Computed values

K2TlScBr6 in R3 was studied in r2SCAN+rVV10, where its electrons per atom (filled shells, Br 4p) equals 5.5 and its band centre from the valence band top (filled shells, Br 4p) equals -1.59 eV. the Li-Hf-Pd compound LiHfPd6 in P4/mmm was studied in r2SCAN, where its electrons per atom (filled shells, Hf 5d) equals 2.7, its band centre from the Fermi level (filled shells, Hf 5d) equals -3.15 eV, its electrons per atom (filled shells, Pd 4d) equals 9.3 and its band centre from the Fermi level (filled shells, Pd 4d) equals -2.70 eV. Within r2SCAN, yttrium titanium niobium oxide (YTiNbO6) in P-31c is found to have an electrons per atom (filled shells, Y 4d) of 1.0, a band centre from the valence band top (filled shells, Y 4d) of -2.63 eV, an electrons per atom (filled shells, Ti 3d) of 1.9, a band centre from the valence band top (filled shells, Ti 3d) of -2.90 eV, an electrons per atom (filled shells, Nb 4d) of 2.5 and a band centre from the valence band top (filled shells, Nb 4d) of -3.49 eV. Within r2SCAN+rVV10, YInTeS in R3m is found to have an electrons per atom (filled shells, Y 4d) of 1.8, an electrons per atom (filled shells, In 5s) of 1.8, a band centre from the valence band top (filled shells, In 5s) of -3.98 eV, an electrons per atom (filled shells, In 5p) of 1.1, an electrons per atom (filled shells, Te 5s) of 1.7 and a band centre from the valence band top (filled shells, Te 5s) of -11.47 eV. Within r2SCAN+U, magnesium nickel cobalt oxide (MgNi4CoO8) in P-1 is found to have an electrons per atom (filled shells, Ni 3d) of 8.1, a band centre from the valence band top (filled shells, Ni 3d) of -2.95 eV, an electrons per atom (filled shells, Co 3d) of 6.9, a band centre from the valence band top (filled shells, Co 3d) of -3.85 eV, an electrons per atom (filled shells, O 2p) of 5.1 and a band centre from the valence band top (filled shells, O 2p) of -3.38 eV. strontium hafnium fluoride (Sr5Hf3F22) in P21212 was studied in r2SCAN, where its electrons per atom (filled shells, Hf 5d) equals 1.4, its band centre from the valence band top (filled shells, Hf 5d) equals -3.05 eV, its electrons per atom (filled shells, F 2p) equals 5.6 and its band centre from the valence band top (filled shells, F 2p) equals -1.62 eV. Within r2SCAN+rVV10, PdBi3 in Im-3 is found to have an electrons per atom (filled shells, Pd 4d) of 9.3, a band centre from the Fermi level (filled shells, Pd 4d) of -3.61 eV, an electrons per atom (filled shells, Bi 6s) of 1.8, a band centre from the Fermi level (filled shells, Bi 6s) of -11.04 eV, an electrons per atom (filled shells, Bi 6p) of 3.1 and a band centre from the Fermi level (filled shells, Bi 6p) of -2.86 eV. Mg2NiH4 in C2/c was studied in r2SCAN, where its electrons per atom (filled shells, Ni 3d) equals 9.1, its band centre from the valence band top (filled shells, Ni 3d) equals -1.75 eV, its electrons per atom (filled shells, H 1s) equals 1.5 and its band centre from the valence band top (filled shells, H 1s) equals -5.12 eV. ordered CuI0.5Cl0.5 in I-42d was studied in r2SCAN, where its electrons per atom (filled shells, Cu 3d) equals 9.9, its band centre from the valence band top (filled shells, Cu 3d) equals -1.45 eV, its electrons per atom (filled shells, I 5p) equals 5.4, its band centre from the valence band top (filled shells, I 5p) equals -3.91 eV, its electrons per atom (filled shells, Cl 3p) equals 5.6 and its band centre from the valence band top (filled shells, Cl 3p) equals -5.55 eV. Within r2SCAN, silver chromium diselenide (AgCrSe2) in R-3m is found to have an electrons per atom (filled shells, Ag 4d) of 9.8, a band centre from the valence band top (filled shells, Ag 4d) of -4.04 eV, an electrons per atom (filled shells, Cr 3d) of 4.7, a band centre from the valence band top (filled shells, Cr 3d) of -2.34 eV, an electrons per atom (filled shells, Se 4p) of 4.7 and a band centre from the valence band top (filled shells, Se 4p) of -3.10 eV. the Fe-Ir-Pt compound Fe2IrPt6 in Fmmm was studied in r2SCAN, where its electrons per atom (filled shells, Fe 3d) equals 6.4, its band centre from the Fermi level (filled shells, Fe 3d) equals -4.01 eV, its electrons per atom (filled shells, Ir 5d) equals 8.0, its band centre from the Fermi level (filled shells, Ir 5d) equals -3.33 eV, its electrons per atom (filled shells, Pt 5d) equals 9.0 and its band centre from the Fermi level (filled shells, Pt 5d) equals -3.64 eV. Within r2SCAN+rVV10, lithium barium neptunium selenide (LiBaNpSe3) in Cmcm is found to have an electrons per atom (filled shells, Ba 5p) of 6.0, a band centre from the valence band top (filled shells, Ba 5p) of -13.65 eV, an electrons per atom (filled shells, Np 6d) of 2.0, an electrons per atom (filled shells, Np 5f) of 4.2, a band centre from the valence band top (filled shells, Np 5f) of -0.54 eV and an electrons per atom (filled shells, Se 4p) of 4.9. Within r2SCAN, SrPdAlSi2 in I-4m2 is found to have an electrons per atom (filled shells, Pd 4d) of 9.4, a band centre from the Fermi level (filled shells, Pd 4d) of -3.76 eV, an electrons per atom (filled shells, Al 3p) of 2.2, a band centre from the Fermi level (filled shells, Al 3p) of -4.43 eV, an electrons per atom (filled shells, Si 3p) of 3.2 and a band centre from the Fermi level (filled shells, Si 3p) of -3.41 eV. Within r2SCAN, zirconium nickel arsenide (ZrNi3As2) in C2/m is found to have an electrons per atom (filled shells, As 4p) of 3.8 and a band centre from the Fermi level (filled shells, As 4p) of -5.22 eV. bismuth cobalt titanium oxide (Bi2CoTiO6) in R3 was studied in r2SCAN+U, where its electrons per atom (filled shells, Bi 6s) equals 1.8, its band centre from the valence band top (filled shells, Bi 6s) equals -8.63 eV, its electrons per atom (filled shells, Bi 6p) equals 1.3, its band centre from the valence band top (filled shells, Bi 6p) equals -4.14 eV, its electrons per atom (filled shells, Co 3d) equals 7.2 and its band centre from the valence band top (filled shells, Co 3d) equals -2.64 eV. Within r2SCAN, LaAs2P in Pm is found to have an electrons per atom (filled shells, La 5d) of 2.0, an electrons per atom (filled shells, La 4f) of 0.2, a band centre from the Fermi level (filled shells, La 4f) of -1.33 eV, an electrons per atom (filled shells, As 4s) of 1.7, a band centre from the Fermi level (filled shells, As 4s) of -10.78 eV and an electrons per atom (filled shells, As 4p) of 3.3. the La-Ni-Ag compound La6NiAg in I4/mmm was studied in r2SCAN, where its electrons per atom (filled shells, Ag 4d) equals 9.7 and its band centre from the Fermi level (filled shells, Ag 4d) equals -5.29 eV. the Sc-Mg-Ag compound Sc4MgAg5 in P4/mmm was studied in r2SCAN, where its electrons per atom (filled shells, Sc 3d) equals 1.9, its band centre from the Fermi level (filled shells, Sc 3d) equals -1.78 eV, its electrons per atom (filled shells, Ag 4d) equals 9.8 and its band centre from the Fermi level (filled shells, Ag 4d) equals -5.35 eV. TaNi2Ru in P4/mmm was studied in r2SCAN, where its electrons per atom (filled shells, Ta 5d) equals 3.9, its band centre from the Fermi level (filled shells, Ta 5d) equals -3.39 eV, its electrons per atom (filled shells, Ni 3d) equals 8.8, its band centre from the Fermi level (filled shells, Ni 3d) equals -2.20 eV, its electrons per atom (filled shells, Ru 4d) equals 7.4 and its band centre from the Fermi level (filled shells, Ru 4d) equals -2.85 eV. potassium iron bromide (K2FeBr4) in P-1 was studied in r2SCAN+U+rVV10, where its electrons per atom (filled shells, K 3p) equals 6.0, its band centre from the valence band top (filled shells, K 3p) equals -12.67 eV, its electrons per atom (filled shells, Fe 3d) equals 6.2, its band centre from the valence band top (filled shells, Fe 3d) equals -3.66 eV, its electrons per atom (filled shells, Br 4p) equals 5.7 and its band centre from the valence band top (filled shells, Br 4p) equals -1.91 eV. Within r2SCAN+rVV10, CH3Cl3Te in P21/c is found to have an electrons per atom (filled shells, Te 5p) of 2.8, an electrons per atom (filled shells, Cl 3p) of 5.4 and a band centre from the valence band top (filled shells, Cl 3p) of -1.71 eV. Within r2SCAN+U, barium chromium oxide (Ba3CrO5) in I4/mcm is found to have an electrons per atom (filled shells, Ba 5p) of 5.9, a band centre from the valence band top (filled shells, Ba 5p) of -12.14 eV, an electrons per atom (filled shells, Cr 3d) of 4.0, a band centre from the valence band top (filled shells, Cr 3d) of -3.66 eV, an electrons per atom (filled shells, O 2p) of 5.1 and a band centre from the valence band top (filled shells, O 2p) of -3.10 eV. YNi4Cu in P-6m2 was studied in r2SCAN, where its electrons per atom (filled shells, Y 4d) equals 2.3, its band centre from the Fermi level (filled shells, Y 4d) equals -2.90 eV, its electrons per atom (filled shells, Ni 3d) equals 8.9, its band centre from the Fermi level (filled shells, Ni 3d) equals -1.93 eV, its electrons per atom (filled shells, Cu 3d) equals 9.7 and its band centre from the Fermi level (filled shells, Cu 3d) equals -3.42 eV. KNaAl2O9As2 in Pnma was studied in r2SCAN, where its electrons per atom (filled shells, K 3p) equals 6.0, its band centre from the valence band top (filled shells, K 3p) equals -10.70 eV, its electrons per atom (filled shells, Al 3p) equals 0.7, its band centre from the valence band top (filled shells, Al 3p) equals -4.12 eV, its electrons per atom (filled shells, As 4s) equals 0.5 and its band centre from the valence band top (filled shells, As 4s) equals -8.54 eV.